[r2SCAN meta-GGA] Al5 Cu3 Pt2 (P4/mmm): density of electronic states g(E) within roughly 0.2 eV on either side of the Fermi level = 0.250 states/eV per atom
[GGA-PBEsol] Bi1 Ce1 Te1 (P4/nmm), with the lattice vectors of LaBiTe: density of electronic states g(E) within roughly 0.2 eV on either side of the Fermi level = 3.367 states/eV per atom, spin polarization P close to the Fermi level = 88.99 %, largest atomic spin magnetic moment = 0.804 Bohr magnetons